[rev-vdW-DF2] α-cristobalite SiO₂(101) with a single-silanol density of 4.9 nm⁻², band of the N-C stretch of CH3 bonded to N (mixed with the C-C stretch of CH3 bonded to C; one mode per cell) at the reacting site before the step O-Hf(NEtMe)(OH)2* + H2O → O-Hf(OH)3* + HNEtMe (earlier: Hf(NEtMe)4 binds at O-H and loses NEtMe as HNEtMe, then H2O replaces the grafted group's NEtMe with OH, releasing HNEtMe (twice)), 1.6 nm² surface cell (remark: not checked against measurements): IR intensity per cell with the field normal to the surface = 86 km/mol
[PBEsol] β-Si₃N₄(0001) with 6.0 NH₂/nm² and 6.0 NH/nm², band of the C-N stretch of N bonded to C and Mo (mixed with the rock of CH3 bonded to C; skeletal bend at C bonded to three C and N; the lower in wavenumber of 2 such; one mode per cell) at the reacting site after the step N-H* + Mo(NtBu)2(NMe2)2 → N-Mo(NtBu)2(NMe2)* + HNMe2, 1.5 nm² surface cell (remark: not checked against measurements; the product may have lower forms; rough, from few k-points): infrared intensity per cell, sum of the two in-plane polarizations = 260 km/mol
[rev-vdW-DF2] a-InGaZnO₄ terminated by OH at an areal density of 6.9 nm⁻², band of the O-H stretch of OH bonded to Ga and In (one mode per cell) at the reacting site before the step O-H* + O-HfCl3* → (O)2HfCl2* + HCl (earlier: HfCl4 binds at O-H and loses Cl as HCl), 1.2 nm² surface cell (remark: not checked against measurements; one small patch, and a learned potential made the glass): IR intensity per cell with the field normal to the surface = 19 km/mol
[r2SCAN+rVV10] bare Ru(0001), band of the umbrella of CH3 bonded to Ru and Si (2 modes per cell) at the reacting site before the step SiMe3* → SiMe2* + Me* (earlier: SiMe3(NMe2) dissociates at its bond to NMe2), 1.0 nm² cell (remark: not checked against measurements): IR intensity per cell with the field normal to the surface = 1.8 km/mol
[PBEsol] clean (2 × 1) Ge(001) surface, band of the Ge-H stretch of GeH bonded to three Ge (one mode per cell) at the reacting site after the step AsH3(g) → AsH2* + H* (at the two atoms of one dimer (bare Ge and bare Ge)), 2.6 nm² surface cell (remark: not checked against measurements; the product may have lower forms): IR intensity per cell with the field normal to the surface = 17 km/mol
[r2SCAN+rVV10] clean Si(111)-2×2 with adatoms, band of the antisymmetric deformation of CH3 bonded to Si (2 modes per cell) at the reacting site after the step SiH3CH3(g) → SiH2CH3* + H* (at an adatom and the nearest rest atom (bare Si and bare Si)), 1.5 nm² cell (remark: not checked against measurements; the product may have lower forms): IR intensity per cell with the field normal to the surface = 0.0 km/mol
[rev-vdW-DF2] α-Al₂O₃(0001) (hydroxylated, bridging OH: 15.3 nm⁻²), band of the symmetric C-H stretch of CH3 bonded to C (one mode per cell) at the reacting site after the step O-SiMe3* + ZnEt2 → O-ZnEt* + SiMe3Et (earlier: SiMe3(NMe2) binds at O-H and loses NMe2 as HNMe2), 1.4 nm² surface cell (remark: not checked against measurements; the product may have lower forms): IR intensity per cell with the field normal to the surface = 1.8 km/mol